Calculated properties

With r²SCAN, we obtain for Au on Cd2SeTe(001) an energy per unit interface area of 0.61 J m-2.